monoclinic F₂Li₂O₄PV (P2₁/m) | r²SCAN+U (remark: the magnetic order is undecided) | magnetic moment: 0.2 μB/atom
monoclinic BBaBeF₇ (P2₁) | r2SCAN meta-GGA | magnetic moment: 0.0 μB/atom
monoclinic CuO₂₀V₈ (P2/m) | r2SCAN meta-GGA (remark: the magnetic order is undecided) | magnetic moment: 0.0 μB/atom
β-Sn (I4₁/amd) | r2SCAN meta-GGA | magnetic moment: 0.0 μB/atom
orthorhombic Co₄Ni₄Pd (Cmcm) | r2SCAN meta-GGA | magnetic moment: 1.2 μB/atom
hexagonal Ba₅O₁₀Ru₂ (P6₃/mmc) | r2SCAN meta-GGA | magnetic moment: 0.0 μB/atom
triclinic AgC₃Zn₅ (P1) | r2SCAN meta-GGA | magnetic moment: 0.0 μB/atom
monoclinic CCoO₆W (Pc) | r²SCAN+U | magnetic moment: 0.0 μB/atom
monoclinic La₂O₄Si (P2₁) | r2SCAN meta-GGA | magnetic moment: 0.0 μB/atom
triclinic Cu₃NbO₄ (P1) | r2SCAN meta-GGA | magnetic moment: 0.0 μB/atom
rhombohedral GeHf₂Mn₃ (R3̄m) | r2SCAN meta-GGA | magnetic moment: 0.3 μB/atom
monoclinic InRu₂Sb₅ (Cc) | r²SCAN+rVV10 | magnetic moment: 0.0 μB/atom
monoclinic AlO₄P (Cm) | r2SCAN meta-GGA | magnetic moment: 0.0 μB/atom
monoclinic CuGa₂NiS₄ (Pc) | r²SCAN+rVV10 | magnetic moment: 0.0 μB/atom
hexagonal Ge₃MoP₅ (P6₃/mmc) | r2SCAN meta-GGA | magnetic moment: 0.0 μB/atom
orthorhombic MgMn₂Ni₃O₈ (Imm2) | r²SCAN+U | magnetic moment: 0.0 μB/atom
HgGaBiSe (P63mc) | r²SCAN+rVV10 | magnetic moment: 0.0 μB/atom
perovskite CrNdO₃ | r2SCAN meta-GGA (remark: 4f moments left out) | magnetic moment: 0.0 μB/atom
monoclinic Na₄O₅W (P2₁/c) | r2SCAN meta-GGA | magnetic moment: 0.0 μB/atom
Er2Fe15Co2 (R-3m) | r2SCAN meta-GGA (remark: 4f moments left out) | magnetic moment: 2.2 μB/atom
hexagonal C₂Cr₄GaGe (P6₃/mmc) | r2SCAN meta-GGA (remark: the magnetic order is undecided) | magnetic moment: 0.0 μB/atom
tetragonal CoLaN (P4₂/mmc) | r2SCAN meta-GGA | magnetic moment: 0.0 μB/atom
tetragonal Cu₄NiP₂ (P4/mmm) | r²SCAN+rVV10 | magnetic moment: 0.0 μB/atom
orthorhombic CoLi₂Sn₅ (I2₁2₁2₁) | r2SCAN meta-GGA | magnetic moment: 0.0 μB/atom
triclinic O₁₁V₆ (P1̄) | r²SCAN+U | magnetic moment: 0.5 μB/atom
orthorhombic KMo₃O₉Si₂ (Ama2) | r2SCAN meta-GGA (remark: the magnetic order is undecided) | magnetic moment: 0.0 μB/atom
trigonal BaTa₃Zn₅ (P3̄m1) | r2SCAN meta-GGA (remark: the magnetic order is undecided) | magnetic moment: 0.0 μB/atom
trigonal NaNiO₂ (P3₁21) | HSE06 hybrid DFT | magnetic moment: 0.0 μB/atom
triclinic BiSbSe₄ (P1) | r²SCAN+rVV10 | magnetic moment: 0.0 μB/atom